Calculated properties

Cu$_{16}$Al$_{32}$F in Fmmm, without spin polarization; r²SCAN; density 4.48 g/cm3; crystal binding energy relative to isolated atoms 3.86 eV per atom; electronic density of states at the Fermi level N(E$_{F}$) 0.286 per eV per atom